Simulation summary

According to scalar-relativistic CCSD(T), an isolated pair of neutral S and Ga atoms (lowest electronic state found, head-on collision, by centre-of-mass energy) (remark: not checked against measurements) has a minimum internuclear distance at a collision energy of 1000 eV of 0.4953 Å and a minimum internuclear distance at a collision energy of 3000 eV of 0.3284 Å. At the scalar-relativistic LDA level, an isolated pair of neutral Co and I atoms (lowest electronic state found, head-on collision, by centre-of-mass energy) (remark: not checked against measurements) shows a minimum internuclear distance at a collision energy of 1000 eV of 0.622 Å and a minimum internuclear distance at a collision energy of 3000 eV of 0.4487 Å. According to scalar-relativistic ωB97M-V, the C–Pb pair (neutral atoms, isolated) (energies in the center-of-mass system, collision at zero impact parameter, lowest state found) (remark: not checked against measurements; lacks spin-orbit coupling, which matters here) has a minimum internuclear distance at a collision energy of 1 eV of 1.605 Å, a minimum internuclear distance at a collision energy of 3 eV of 1.517 Å, a minimum internuclear distance at a collision energy of 10 eV of 1.351 Å, a minimum internuclear distance at a collision energy of 30 eV of 1.146 Å and a minimum internuclear distance at a collision energy of 100 eV of 0.894 Å. At the scalar-relativistic r2SCAN level, the Tl + Tl system (two neutral atoms in free space) (energies in the center-of-mass system, collision at zero impact parameter, lowest state found) (remark: not checked against measurements; lacks spin-orbit coupling, which matters here) shows a minimum internuclear distance at a collision energy of 1 eV of 2.222 Å, a minimum internuclear distance at a collision energy of 3 eV of 2.082 Å, a minimum internuclear distance at a collision energy of 10 eV of 1.858 Å, a minimum internuclear distance at a collision energy of 30 eV of 1.615 Å and a minimum internuclear distance at a collision energy of 100 eV of 1.336 Å. At the scalar-relativistic CCSD(T) level, an isolated pair of neutral Mo and Ba atoms (lowest electronic state found, head-on collision, by centre-of-mass energy) (remark: not checked against measurements; less sure, as one determinant describes the pair poorly) shows a minimum internuclear distance at a collision energy of 1 eV of 2.199 Å and a minimum internuclear distance at a collision energy of 3 eV of 1.979 Å. At the scalar-relativistic r2SCAN level, the Mg–Ba pair (neutral atoms, isolated) (energies in the center-of-mass system, collision at zero impact parameter, lowest state found) (remark: not checked against measurements) shows a minimum internuclear distance at a collision energy of 1000 eV of 0.540 Å and a minimum internuclear distance at a collision energy of 3000 eV of 0.3621 Å. According to scalar-relativistic LDA, the Be–Ag pair (neutral atoms, isolated) (energies in the center-of-mass system, collision at zero impact parameter, lowest state found) (remark: not checked against measurements) has a minimum internuclear distance at a collision energy of 1000 eV of 0.3599 Å and a minimum internuclear distance at a collision energy of 3000 eV of 0.2231 Å. At the scalar-relativistic LDA level, the Al–Ta pair (neutral atoms, isolated) (energies in the center-of-mass system, collision at zero impact parameter, lowest state found) (remark: not checked against measurements; lacks spin-orbit coupling, which matters here) shows a minimum internuclear distance at a collision energy of 1 eV of 1.842 Å, a minimum internuclear distance at a collision energy of 3 eV of 1.738 Å, a minimum internuclear distance at a collision energy of 10 eV of 1.538 Å, a minimum internuclear distance at a collision energy of 30 eV of 1.296 Å and a minimum internuclear distance at a collision energy of 100 eV of 1.025 Å. According to scalar-relativistic LDA, the Te–La pair (neutral atoms, isolated) (energies in the center-of-mass system, collision at zero impact parameter, lowest state found) (remark: not checked against measurements) has a minimum internuclear distance at a collision energy of 1000 eV of 0.744 Å and a minimum internuclear distance at a collision energy of 3000 eV of 0.536 Å. According to scalar-relativistic Hartree-Fock, the H–Pd pair (neutral atoms, isolated) (energies in the center-of-mass system, collision at zero impact parameter, lowest state found) (remark: not checked against measurements) has a minimum internuclear distance at a collision energy of 1000 eV of 0.1923 Å and a minimum internuclear distance at a collision energy of 3000 eV of 0.1032 Å. According to scalar-relativistic PBE0, the Na–V pair (neutral atoms, isolated) (energies in the center-of-mass system, collision at zero impact parameter, lowest state found) (remark: not checked against measurements) has a minimum internuclear distance at a collision energy of 1 eV of 1.999 Å, a minimum internuclear distance at a collision energy of 3 eV of 1.737 Å, a minimum internuclear distance at a collision energy of 10 eV of 1.405 Å, a minimum internuclear distance at a collision energy of 30 eV of 1.148 Å, a minimum internuclear distance at a collision energy of 100 eV of 0.861 Å and a minimum internuclear distance at a collision energy of 300 eV of 0.606 Å. According to scalar-relativistic r2SCAN, the Cl–Ga pair (neutral atoms, isolated) (energies in the center-of-mass system, collision at zero impact parameter, lowest state found) (remark: not checked against measurements) has a minimum internuclear distance at a collision energy of 1 eV of 1.593 Å, a minimum internuclear distance at a collision energy of 3 eV of 1.536 Å, a minimum internuclear distance at a collision energy of 10 eV of 1.403 Å, a minimum internuclear distance at a collision energy of 30 eV of 1.210 Å, a minimum internuclear distance at a collision energy of 100 eV of 0.941 Å and a minimum internuclear distance at a collision energy of 300 eV of 0.710 Å.